L12 CuAu3, (111) face, 6.9 Å slab by r²SCAN (remark: doubtful: it includes the strain energy of another functional's geometry) → surface energy per unit area 0.92 J/m²
trigonal SrBiSbO6 [P312], (11-20) face, 8.2 Å slab by GGA-PBEsol → ionization energy 6.91 eV
Sn3SeTe2 [P-3m1], (10-10) surface, 11.4 Å film by GGA-PBEsol → ionization energy 4.34 eV
monoclinic GeSi5N8 [Pm], neutral germanium self-interstitial, 28-site supercell by HSE06@PBE → computed width of the largest electronic gap close to E_F 3.306 eV, computed energy of the lowest unoccupied state relative to the highest occupied state 0.490 eV
wurtzite SnC [P6_3mc], (0001) biaxial strain, ε_∥ = -0.75% by GGA-PBE → cell parameter a 3.564 Å, lattice parameter c 5.894 Å
monoclinic HfTiO4 [P2_1], (001) face, 15.2 Å slab by GGA-PBE (remark: doubtful: it includes the strain energy of another functional's geometry) → surface energy per unit area 2.53 J/m²
rhombohedral BeGeAs2 [R3m], (11-20) face, 3.8 Å slab by rev-vdW-DF2 → ionization energy 5.45 eV
HfZr2Se6 [C2/m], sheet, 1 layer by DFT-LDA → ionization energy 5.64 eV
tetragonal BiSi2TaO8 [I-4m2] by DFT-LDA → direction-averaged optical dielectric constant 4.850
δ-TiN, (001) face, 8.4 Å slab by PET-MAD-S 1.6 (machine-learned potential) → surface energy per unit area 1.30 J/m²
rock-salt RbF, (001) face, 14.0 Å slab by WC → ionization energy 5.74 eV
willemite-II Si3N4 [I-43d] by RPBE → computed width of the largest electronic gap close to E_F 4.037 eV, computed energy of the lowest unoccupied state relative to the highest occupied state 4.037 eV [measured: Si3N4 (amorphous): band gap 5.0 eV (approximate value)]
trigonal SnGe4C [P3m1], (11-20) face, 5.8 Å slab by PW91 (remark: doubtful: it includes the strain energy of another functional's geometry) → surface energy per unit area 0.17 J/m²
monoclinic SbAs2P [Pm] by GGA-PBE (remark: doubtful: it includes the strain energy of another functional's geometry) → AsP–SbAs mixing energy (R3m endmembers as reference) 50.85 meV/atom
orthorhombic HfW [Cmmm], (100) face, 8.3 Å slab by r²SCAN (remark: doubtful: it includes the strain energy of another functional's geometry) → surface energy per unit area 2.36 J/m²
antifluorite K2PtBr6, (111) face, 18.3 Å slab by GGA-PBE → surface energy per unit area 0.05 J/m²